Cl substituting for Mo at the coincidence interface of tetragonal MoSi2(110) with N-terminated wurtzite AlN(000-1), one solute atom per 0.71 nm², matched at 4:9 surface cells, rotated by 0.1°, AlN strained by -2.8% and -3.1% by r2SCAN (remark: this method missed its lab check; an idealized interface, with no sites tried inside the AlN; the conductor would break within itself first; the fracture surfaces are metastable; includes a transfer of charge that parted faces wouldn't have) → Rice-Wang change in the work of separation per solute atom (negative if embrittling) (solute on the AlN fracture surface) -3.23 eV, change in the work of separation per area (solute on the AlN fracture surface) -0.73 J/m²
Aurivillius-phase strontium bismuth tantalum oxide (Cmc21), lead incorporated on the bismuth sublattice (Pb_Bi), with the pure elements as reservoirs by r²SCAN with HSE06 band edges (remark: not checked against measurements) → formation energy with Fermi level in mid gap 0.57 eV, most stable charge with Fermi level in mid gap -1 e